Computed values

With PET-OMAD-S (machine-learned potential), we obtain for NaLi₅Cl₃Br₃ (space group P1, No. 1) a Voigt–Reuss–Hill shear modulus of 5.40 GPa, a Young's modulus E in the Hill approximation of 14.94 GPa, a highest Gamma-point phonon wavenumber of the calculated cell of 366.5 cm⁻¹, a Li₂ClBr–Na₂ClBr mixing energy (P-4m2 endmembers as reference) of 4.192 meV per atom, a Voigt-Reuss-Hill Poisson ratio ν_VRH of 0.384 and a longitudinal wave velocity of the polycrystalline aggregate of 3.474 km s⁻¹.
With DFT (PBEsol), we obtain for BaCa₃Zn₂ (space group P4mm, No. 99) a Voigt–Reuss–Hill shear modulus of 15.53 GPa, a Young's modulus E in the Hill approximation of 38.17 GPa, an elastic modulus C11 of 44.78 GPa, an elastic modulus C12 of 12.92 GPa, an elastic modulus C13 of 14.66 GPa and an elastic modulus C33 of 37.70 GPa.
Calculations on antifluorite dilithium sulfide with DFT (PBEsol) yield a Voigt–Reuss–Hill shear modulus of 33.62 GPa, a Young's modulus E in the Hill approximation of 79.65 GPa, an elastic modulus C11 of 85.83 GPa, an elastic modulus C12 of 20.20 GPa and an elastic modulus C44 of 34.17 GPa.
With PET-OMat-S (machine-learned potential), we obtain for Rh₂PtAl (space group P4/mmm, No. 123) a Voigt–Reuss–Hill shear modulus of 74.83 GPa, a Young's modulus E in the Hill approximation of 200.9 GPa, an elastic modulus C11 of 273.6 GPa, an elastic modulus C12 of 159.0 GPa, an elastic modulus C13 of 197.7 GPa and an elastic modulus C33 of 258.7 GPa.
Calculations on GeTiN₂O (space group I4mm, No. 107) with SevenNet-0 (machine-learned potential) yield a Voigt–Reuss–Hill shear modulus of 39.57 GPa, a Young's modulus E in the Hill approximation of 109.4 GPa, an elastic modulus C11 of 199.7 GPa, an elastic modulus C12 of 175.2 GPa, an elastic modulus C13 of 108.3 GPa and an elastic modulus C33 of 224.5 GPa.
Calculations on Ti4N (space group Cmmm) with MACE-MPA-0 (machine-learned potential) yield a Voigt–Reuss–Hill shear modulus of 61.76 GPa, a Young's modulus E in the Hill approximation of 162.8 GPa, a Voigt-Reuss-Hill Poisson ratio ν_VRH of 0.318, a longitudinal wave velocity of the polycrystalline aggregate of 7.027 km s⁻¹, a speed of sound (shear waves, polycrystal) of 3.628 km s⁻¹ and a θ_D from elastic constants of 495.4 K.
Calculations on LaAlSi (space group I41md) with DFT (PBEsol) yield a Voigt–Reuss–Hill shear modulus of 59.06 GPa, a Young's modulus E in the Hill approximation of 144.0 GPa, an elastic modulus C11 of 128.5 GPa, an elastic modulus C12 of 58.03 GPa, an elastic modulus C13 of 53.82 GPa and an elastic modulus C33 of 188.1 GPa.
With MACE-MPA-0 (machine-learned potential), we obtain for TiTa2Ru5Al2 (space group P4/mmm) a Voigt–Reuss–Hill shear modulus of 100.8 GPa, a Young's modulus E in the Hill approximation of 263.0 GPa, an elastic modulus C11 of 354.9 GPa, an elastic modulus C12 of 151.4 GPa, an elastic modulus C13 of 154.9 GPa and an elastic modulus C33 of 379.6 GPa.
With MACE-MPA-0+D3(BJ) (machine-learned potential), we obtain for AlGa₃GeAs₂Se (space group Cm, No. 8) a Voigt–Reuss–Hill shear modulus of 27.57 GPa, a Young's modulus E in the Hill approximation of 72.60 GPa, a highest Gamma-point phonon wavenumber of the calculated cell of 333.3 cm⁻¹, a Ga₄GeAs₂Se–Al₄GeAs₂Se mixing energy (I-42m endmembers as reference) of -2.678 meV per atom, a Voigt-Reuss-Hill Poisson ratio ν_VRH of 0.316 and a longitudinal wave velocity of the polycrystalline aggregate of 4.617 km s⁻¹.
Calculations on monoclinic BaCO3 (space group P21/m) with r2SCAN meta-GGA yield a Voigt–Reuss–Hill shear modulus of 21.28 GPa, a Young's modulus E in the Hill approximation of 55.93 GPa, a Voigt-Reuss-Hill Poisson ratio ν_VRH of 0.314, a longitudinal wave velocity of the polycrystalline aggregate of 4.330 km s⁻¹ and a speed of sound (shear waves, polycrystal) of 2.253 km s⁻¹.
With MACE-MPA-0 (machine-learned potential), we obtain for Ba3SrTa2Se9 (space group P-3m1) a Voigt–Reuss–Hill shear modulus of 15.18 GPa, a Young's modulus E in the Hill approximation of 39.43 GPa, an elastic modulus C11 of 58.51 GPa, an elastic modulus C12 of 27.12 GPa, an elastic modulus C13 of 20.18 GPa and an elastic modulus C33 of 46.09 GPa.
With PET-OMAD-S (machine-learned potential), we obtain for ScRhH₆ (space group R-3m, No. 166) a Voigt–Reuss–Hill shear modulus of 61.90 GPa, a Young's modulus E in the Hill approximation of 150.2 GPa, an elastic modulus C11 of 220.4 GPa, an elastic modulus C12 of 36.61 GPa, an elastic modulus C13 of 14.08 GPa and an elastic modulus C33 of 217.8 GPa.
Calculations on ZrSi2CGe2 (space group Imm2) with DFT (PBEsol) yield a Voigt–Reuss–Hill shear modulus of 24.79 GPa, a Young's modulus E in the Hill approximation of 68.51 GPa, a Voigt-Reuss-Hill Poisson ratio ν_VRH of 0.382, a longitudinal wave velocity of the polycrystalline aggregate of 5.322 km s⁻¹, a speed of sound (shear waves, polycrystal) of 2.329 km s⁻¹ and a θ_D from elastic constants of 296.3 K.
With PET-OMat-S (machine-learned potential), we obtain for Be₂PbS₃ (space group P-3m1, No. 164) a Voigt–Reuss–Hill shear modulus of 31.65 GPa, a Young's modulus E in the Hill approximation of 83.95 GPa, an elastic modulus C11 of 115.2 GPa, an elastic modulus C12 of 55.61 GPa, an elastic modulus C13 of 59.73 GPa and an elastic modulus C33 of 150.7 GPa.
With PET-OMat-S+D3(BJ) (machine-learned potential), we obtain for SrCa₂Sb₂ (space group P-3m1, No. 164) a Voigt–Reuss–Hill shear modulus of 16.78 GPa, a Young's modulus E in the Hill approximation of 42.88 GPa, an elastic modulus C11 of 60.78 GPa, an elastic modulus C12 of 26.41 GPa, an elastic modulus C13 of 25.74 GPa and an elastic modulus C33 of 31.33 GPa.
Calculations on Sr₂GaNbO₆ (space group I4/m, No. 87) with PET-OMAD-S (machine-learned potential) (remark: doubtful: the cell is unstable against strain in DFT) yield a Voigt–Reuss–Hill shear modulus of 66.12 GPa, a Young's modulus E in the Hill approximation of 174.8 GPa, an elastic modulus C11 of 272.7 GPa, an elastic modulus C12 of 86.95 GPa, an elastic modulus C13 of 119.5 GPa and an elastic modulus C33 of 282.2 GPa.
Calculations on TaW₅Nb₂ (space group I4/mmm, No. 139) with PET-OMat-S (machine-learned potential) yield a Voigt–Reuss–Hill shear modulus of 83.30 GPa, a Young's modulus E in the Hill approximation of 224.7 GPa, an elastic modulus C11 of 382.0 GPa, an elastic modulus C12 of 181.0 GPa, an elastic modulus C13 of 181.7 GPa and an elastic modulus C33 of 380.2 GPa.
With SevenNet-l3i5 (machine-learned potential), we obtain for RbClF₂ (space group R-3m, No. 166) (remark: doubtful: it relaxed to a cell whose proportions differ from the given one's by over 8%) a Voigt–Reuss–Hill shear modulus of 2.91 GPa, a Young's modulus E in the Hill approximation of 8.04 GPa, an elastic modulus C11 of 28.27 GPa, an elastic modulus C12 of 10.15 GPa, an elastic modulus C13 of 9.66 GPa and an elastic modulus C33 of 9.07 GPa.
With PET-OMAD-S (machine-learned potential), we obtain for ScCu₄Ga (space group Cmmm, No. 65) a Voigt–Reuss–Hill shear modulus of 56.69 GPa, a Young's modulus E in the Hill approximation of 146.8 GPa, a Voigt-Reuss-Hill Poisson ratio ν_VRH of 0.295, a longitudinal wave velocity of the polycrystalline aggregate of 5.147 km s⁻¹, a speed of sound (shear waves, polycrystal) of 2.774 km s⁻¹ and a θ_D from elastic constants of 383.9 K.
With PET-OMat-S (machine-learned potential), we obtain for RhNi₇ (space group Fm-3m, No. 225) a Voigt–Reuss–Hill shear modulus of 95.15 GPa, a Young's modulus E in the Hill approximation of 246.4 GPa, an elastic modulus C11 of 279.5 GPa, an elastic modulus C12 of 160.9 GPa, an elastic modulus C44 of 130.7 GPa and a Voigt-Reuss-Hill Poisson ratio ν_VRH of 0.295.
With MACE-MPA-0 (machine-learned potential), we obtain for Sr₂IrPtN₂ (space group Pmmm, No. 47) a Voigt–Reuss–Hill shear modulus of 36.30 GPa, a Young's modulus E in the Hill approximation of 94.99 GPa, a Voigt-Reuss-Hill Poisson ratio ν_VRH of 0.308, a longitudinal wave velocity of the polycrystalline aggregate of 3.900 km s⁻¹, a speed of sound (shear waves, polycrystal) of 2.053 km s⁻¹ and a θ_D from elastic constants of 256.2 K.
With PET-OMAD-S (machine-learned potential), we obtain for GaAl₂P₂N (space group Imm2, No. 44) a Voigt–Reuss–Hill shear modulus of 52.46 GPa, a Young's modulus E in the Hill approximation of 134.8 GPa, a Voigt-Reuss-Hill Poisson ratio ν_VRH of 0.285, an empirically estimated Vickers hardness of 7.921 GPa, a longitudinal wave velocity of the polycrystalline aggregate of 7.266 km s⁻¹ and a speed of sound (shear waves, polycrystal) of 3.983 km s⁻¹.
With PET-OMAD-S+D3(BJ) (machine-learned potential), we obtain for CaAg₂S₂ (space group P-3m1, No. 164) a Voigt–Reuss–Hill shear modulus of 30.84 GPa, a Young's modulus E in the Hill approximation of 81.61 GPa, an elastic modulus C11 of 123.3 GPa, an elastic modulus C12 of 64.21 GPa, an elastic modulus C13 of 54.83 GPa and an elastic modulus C33 of 102.6 GPa.
With DFT (PBEsol), we obtain for K₂TlCl₃ (space group Immm, No. 71) a Voigt–Reuss–Hill shear modulus of 9.17 GPa, a Young's modulus E in the Hill approximation of 23.87 GPa, a Voigt-Reuss-Hill Poisson ratio ν_VRH of 0.301, a longitudinal wave velocity of the polycrystalline aggregate of 3.040 km s⁻¹ and a speed of sound (shear waves, polycrystal) of 1.622 km s⁻¹.
Calculations on CsCl-type CsI (space group Pm-3m) (at 2 GPa) with PET-OMAD-S (machine-learned potential) yield a Voigt–Reuss–Hill shear modulus of 11.34 GPa, a Young's modulus E in the Hill approximation of 29.02 GPa, an elastic modulus C11 of 33.53 GPa, an elastic modulus C12 of 16.24 GPa, an elastic modulus C44 of 13.59 GPa and a Voigt-Reuss-Hill Poisson ratio ν_VRH of 0.280. Experimentally, CsI (CsCl type, Pm-3m) at ambient pressure has a shear modulus of 7.3 GPa, a C11 of 24.46 GPa (single crystal, 298 K, adiabatic) and a C12 of 6.61 GPa (single crystal, 298 K, adiabatic). Experimentally, CsI (Pm-3m) at ambient pressure has a C44 of 6.36 GPa (single crystal, 298 K). Experimentally, CsI (cubic, Pm-3m) at ambient pressure has a Young's modulus of 18 GPa (293 K, polycrystal average from single-crystal data) and a Poisson's ratio of 0.27 (293 K, polycrystal average from single-crystal data).
Calculations on Rb₂Cd₂SSe₂ (space group C2/m, No. 12) with DFT (PBEsol) yield a Voigt–Reuss–Hill shear modulus of 9.76 GPa, a Young's modulus E in the Hill approximation of 25.60 GPa, a Voigt-Reuss-Hill Poisson ratio ν_VRH of 0.311, a longitudinal wave velocity of the polycrystalline aggregate of 2.800 km s⁻¹ and a speed of sound (shear waves, polycrystal) of 1.466 km s⁻¹.
Calculations on Rb₂YScS₄ (space group P2/m, No. 10) with SevenNet-0 (machine-learned potential) yield a Voigt–Reuss–Hill shear modulus of 25.02 GPa, a Young's modulus E in the Hill approximation of 63.58 GPa, a highest Gamma-point phonon wavenumber of the calculated cell of 275.0 cm⁻¹, a Voigt-Reuss-Hill Poisson ratio ν_VRH of 0.271, a longitudinal wave velocity of the polycrystalline aggregate of 4.834 km s⁻¹ and a speed of sound (shear waves, polycrystal) of 2.710 km s⁻¹.
Calculations on Zn₂SnSiN₄ (space group I-4, No. 82) with PET-MAD-S 1.6 (machine-learned potential) yield a Voigt–Reuss–Hill shear modulus of 91.64 GPa, a Young's modulus E in the Hill approximation of 233.3 GPa, an elastic modulus C11 of 241.3 GPa, an elastic modulus C12 of 129.8 GPa, an elastic modulus C13 of 138.1 GPa and an elastic modulus C33 of 245.0 GPa.
Calculations on NdPdGa₆ (space group P4/mmm, No. 123) with SevenNet-l3i5 (machine-learned potential) yield a Voigt–Reuss–Hill shear modulus of 10.30 GPa, a Young's modulus E in the Hill approximation of 29.57 GPa, an elastic modulus C11 of 92.02 GPa, an elastic modulus C12 of 63.70 GPa, an elastic modulus C13 of 69.51 GPa and an elastic modulus C33 of 88.57 GPa.
With PET-OMat-S (machine-learned potential), we obtain for Zr₃Cu₃SiGe₂ (space group P-62m, No. 189) a Voigt–Reuss–Hill shear modulus of 58.47 GPa, a Young's modulus E in the Hill approximation of 152.1 GPa, an elastic modulus C11 of 176.4 GPa, an elastic modulus C12 of 88.83 GPa, an elastic modulus C13 of 109.0 GPa and an elastic modulus C33 of 183.8 GPa.
Calculations on K₄TeSe (space group P4/mmm, No. 123) with PET-OMAD-S (machine-learned potential) yield a Voigt–Reuss–Hill shear modulus of 8.00 GPa, a Young's modulus E in the Hill approximation of 20.41 GPa, an elastic modulus C11 of 24.37 GPa, an elastic modulus C12 of 10.78 GPa, an elastic modulus C13 of 9.77 GPa and an elastic modulus C33 of 26.95 GPa.
With DFT (PBEsol), we obtain for Na₄Ta₃NbO₁₂ (space group Im-3m, No. 229) a Voigt–Reuss–Hill shear modulus of 114.2 GPa, a Young's modulus E in the Hill approximation of 288.6 GPa, an elastic modulus C11 of 461.9 GPa, an elastic modulus C12 of 73.82 GPa and an elastic modulus C44 of 78.94 GPa.